First-principles data

| formula | symmetry | system | method | remark | mean outward shift of the defect site's first shell of neighbours [Å] | largest shift of a host atom [Å] |
|---|---|---|---|---|---|---|
| As1 Ba2 Pt8 | No. 8 | neutral Pt-site vacancy (V(Pt)) (next to 1 As and 7 Pt), 33-atom cell | DFT (r2SCAN) | - | 0.032 | 0.113 |
| MgGa2Se2Te2 | P1 | neutral Mg-on-Ga antisite (site 1 of 2), 35-atom cell | DFT (r2SCAN) | - | 0.140 | 0.225 |
| Mo12PtAg2Al | P2/m | neutral Mo-on-Ag antisite (site 1 of 2), 32-atom cell | DFT (r2SCAN) | - | -0.018 | 0.034 |
| MnCoGa2 | P4/mmm | neutral Co vacancy, 32-atom cell | DFT (PBEsol) | - | -0.033 | 0.068 |
| H6 K1 Rh1 Sr1 | No. 216 | neutral H-site vacancy (V(H)), 36-atom cell | DFT (r2SCAN) | - | 0.014 | 0.058 |
| Ca3 Ga4 Ru4 | No. 217 | neutral Ca-site vacancy (V(Ca)), 33-atom cell | DFT (r2SCAN) | - | -0.058 | 0.344 |
| Al2 Cu1 Mo1 | No. 65 | neutral Mo on the Cu site (Mo(Cu)), 32-atom cell | DFT (r2SCAN) | - | 0.041 | 0.079 |
| Ge1 La3 Pt3 | No. 2 | neutral Ge-site vacancy (V(Ge)), 28-atom cell | DFT (r2SCAN) | - | 0.125 | 0.471 |
| Al4 Au1 Ge2 Sr1 | No. 166 | neutral Sr-site vacancy (V(Sr)), 32-atom cell | DFT (r2SCAN) | - | -0.004 | 0.032 |
| Hf3 S10 Ta1 Zr1 | No. 156 | neutral S-site vacancy (V(S)) (site 5 of 10), 45-atom cell | r2SCAN+D3(BJ) | - | 0.286 | 0.303 |
| Ga7As5Sb2 | P1 | neutral As-on-Sb antisite (site 2 of 2), 28-atom cell | hybrid DFT (HSE06) | - | -0.128 | 0.148 |
| Cd1 F6 Ni1 Rb2 | No. 225 | neutral Rb-site vacancy (V(Rb)), 30-atom cell | DFT (r2SCAN) | not the ground state | 0.059 | 0.092 |